DFT results

compound & space group & theory & theoretical energy band gap [eV] \\
\hline
trigonal TiNb$_2$Mo$_3$N$_6$ (titanium niobium molybdenum nitride) & P3m1 & r2SCAN meta-GGA & 0.00 \\